According to r²SCAN with HSE06 band edges, an In-on-Rb antisite in RbIn5S8 (C2/m, monoclinic) (under the most favorable growth conditions for the defect) (remark: further charges may be stable) has a formation energy with the Fermi level at midgap of -0.08 eV.
According to r²SCAN+rVV10, a random alloy of Hg0.733Ge0.267Te (F-43m) (remark: The cell didn't keep the structure that is given, since its atoms moved up to 1.0 Å from their sites and it was strained by 5%, so its values are those of a distorted form) has a ΔHf of -0.05 eV/atom.
At the r²SCAN with HSE06 band edges level, C substituting for O in Lu2O2(O2) (C2/m, monoclinic) (lattice site 4i, frac. coords [0.4, 0, 0.55]) shows a ZPL energy for hole capture by the -2 charge state of 3.18 eV, a reorganization energy for hole capture by the q = -2 defect of 1.01 eV, an average vibrational quantum for hole capture by a center of charge -2 of 48 meV, a lower-bound Huang-Rhys factor for capture of a hole by the defect with charge -2 of 21.3, a classical hole capture barrier (q = -2) of 1.16 eV and an Eem (radiative h⁺ capture, initial charge -2) of 2.17 eV.
At the HSE06 level, F substituting for O in ZrOTe (P4/nmm, tetragonal) (remark: further charges may be stable) shows a (+/0) level relative to the valence band maximum of 1.25 eV and a (+/0) level's depth below the conduction band minimum of 0.04 eV.
At the HSE06 level, F substituting for O in cubic antiperovskite Ca3GeO (Pm-3m, cubic) shows a (+/0) level relative to the valence band maximum of 0.49 eV and a (+/0) level's depth below the conduction band minimum of 0.00 eV.
According to r²SCAN, the (100) C15b YMgNi4 surface (terminated by half a plane of Y, with 2 Ni beneath) has a direction-averaged surface stress (tensile positive) of 1.9 N/m.
At the DD-RSH-CAM level, Ba substituting for B in h-BN (remark: further charges may be stable) shows a (+/0) level relative to the valence band maximum of 2.12 eV, a (+/0) level's depth below the conduction band minimum of 4.62 eV, a (0/-) level relative to the valence band maximum of 2.99 eV and a (0/-) level's depth below the conduction band minimum of 3.75 eV.
According to r²SCAN, the (112) surface of Ba8Hf3Sb4O24 (I4/mmm) (ending in half a plane of Sb over Ba4O12) has a surface energy σ of 1.54 J m⁻².